Calculated properties

tetragonal Ir₂FeAl [P4/mmm] by r2SCAN => volume 13.5 Å³ per atom